Computed values

With GGA-PBEsol, we obtain for ordered TiPtGe₀.₅Si₀.₅ (space group #160) (+2% biaxial strain in the (11-20) plane) a hole mass (harmonic mean over directions) of 0.661 m_e, an energy relative to the unstrained cell of 11.75 meV/atom and a mean in-plane stress, positive in tension of 5.377 GPa.

With TPSS, we obtain for BaLu2Zr (space group P-6m2) a density of states within about 0.2 eV of the Fermi level of 1.144 states/eV per atom and a mean Fermi velocity of 2.657 10⁵ m/s.

Calculations on RbCs₄F₃Br₂ (space group #123) with GGA-PBE yield a density of 4.484 g/cm³, a mean distance to the nearest neighbour of 3.365 Å, a lattice constant a of 3.911 Å, a lattice constant c of 20.18 Å and a mean distance from the F site to its first shell of neighbours of 3.495 Å.

With r²SCAN, we obtain for Cu3Ni (space group I4/mmm) (+1% uniaxial strain along [100]) a volume of 11.2 Å³ per atom.